Fe_6 supported on β-Si3N4 (10-10) with 4.5 NH2 per nm² and 4.5 NH per nm², lowest form found, unreacted with the surface | HSE06+D3(BJ)//r2SCAN+rVV10 (remark: the same calculation in r2SCAN+rVV10 missed its lab check; rests on an intact structure that is metastable against reacting with the surface; the program warned about an electronic state) | dissociation energy into adsorbed 4-atom and 2-atom clusters: 3.19 eV